Simulation summary

formula, space group, system, theory, remark, result
Sm₂Zr₂O₅SeS, C2/m, -, DFT-r2SCAN, -, formation energy -3.33 eV per atom
BiBO₃, R3̄c, -, DFT-r2SCAN, -, electronic contribution to the dielectric constant from r2SCAN 4.54
CsIn3Br6, Pnnm, (101) surface, r2SCAN+rVV10, -, γ_surf 0.21 J/m²
DyAlO3, Pnma, "(010) surface, against: CdTe", "HSE06, as a correction to r2SCAN+rVV10", about 0.4 eV less on a face of like energy; 4f levels left out, HSE06 depth of the valence band maximum below the vacuum level 7.88 eV; EA (HSE06) 0.43 eV
Rb₃Zn₄GaF₁₂, I4mm, -, DFT-HSE06, -, calculated band-gap energy (incl. SOC) 5.50 eV
NaCu4O5, P-1, -, DFT-r2SCAN, -, volume 10.7 A^3/atom
Nd3Cu2Ti(PO4)(SO4)3(TeO3)4, P1, -, r2SCAN+U, -, formation energy -2.06 eV per atom
YNiSn₃, I4/mmm, "(112)-oriented surface, without spin polarization", DFT-r2SCAN, -, vacuum work function 3.85 eV